| crystal | space group | case | theory | result |
|---|---|---|---|---|
| NaMgAlF6 | Imma | ion: Na, by: vacancy | the learned potential PET-MAD (on structures that it relaxed and DFT didn't) | migration barrier for Na by vacancies, by a learned potential 0.15 eV; migration barrier for Na by vacancies in all three directions, by a learned potential 0.31 eV |
| Na4BaSrO4 | P-3m1 | ion: Na, by: vacancy | the learned potential PET-MAD (on structures that it relaxed and DFT didn't) | migration barrier for Na by vacancies, by a learned potential 0.20 eV; migration barrier for Na by vacancies in all three directions, by a learned potential 3.67 eV |
| Na2CdCl4 | Pbam | ion: Na, by: vacancy | the learned potential PET-MAD (on structures that it relaxed and DFT didn't) | migration barrier for Na by vacancies, by a learned potential 0.21 eV; migration barrier for Na by vacancies in all three directions, by a learned potential 0.60 eV |
| KNaHgO2 | P4/nmm | ion: Na, by: vacancy | the learned potential PET-MAD (on structures that it relaxed and DFT didn't) | migration barrier for Na by vacancies, by a learned potential 0.36 eV |
| Na2BeF4 | Fd-3m | ion: Na, by: vacancy | the learned potential PET-MAD (on structures that it relaxed and DFT didn't) | migration barrier for Na by vacancies, by a learned potential 0.20 eV; migration barrier for Na by vacancies in all three directions, by a learned potential 0.20 eV |